DFT results

Crystal & System & Theory & Remark & Energy of the final state relative to the neutral passivated site alone and an electron at the conduction edge of Ge [eV] \\
\hline
Ge dangling bond back-bonded to three Ge atoms near the GeO$_2$/Ge(001) interface & 1.5 Å into the Ge from interface 2, total charge -1, reaction: Ge-H → bare Ge + H in a nearby bond & HSE06 & one path at one site in one model; the bonds that change differ from those named; the products have a lower arrangement; not checked against measurements & 1.41 \\